First-principles data

## Zn2Pd3Zr3 (P63/mcm)
r²SCAN results
mean Bader basin volume (Zr): 16.1 Å³
mean Bader basin volume (Pd): 22.0 Å³
mean Bader basin volume (Zn): 13.7 Å³

## Cr6BC3 (Amm2)
r²SCAN results
remark: metallic, and in good metals electrons carry most of the heat
bulk over shear modulus: 1.34
longitudinal sound speed: 8.11 km/s
transverse sound speed: 4.96 km/s
mean sound speed: 5.48 km/s
Debye temperature: 778 K
minimum lattice thermal conductivity: 2.3 W/(m K)

## FeRh2Ir9 (P4/mmm)
r²SCAN results
resistivity times mean free path along worst axis: 10.9 ×10⁻¹⁶ Ω m²

## KTlMnF6 (P-31c)
r2SCAN+U shifted to the HSE06 gap results
refractive index at 589 nm (across c): 1.52
refractive index at 589 nm (along c): 1.46

## Pb3Y (Pm-3m)
r²SCAN results
plasma frequency: 6.94 eV
rms Fermi velocity: 9.39 ×10⁵ m/s
resistivity times mean free path: 10.2 ×10⁻¹⁶ Ω m²

## Pb3RbCl7 (C2/m)
r2SCAN+rVV10 results
energy above hull: 64 meV/atom
cohesive energy: 3.33 eV/atom
density: 4.90 g/cm³
formation energy with spin-orbit coupling: -1.484 eV/atom

## AlIn2Pd5 (Pbam)
r²SCAN results
reflectance (450 nm): 50 %
reflectance (550 nm): 56 %
reflectance (633 nm): 64 %
reflectance (650 nm): 65 %

## La2CoZnN (P4/mmm)
r²SCAN results
volume: 20.4 Å³/atom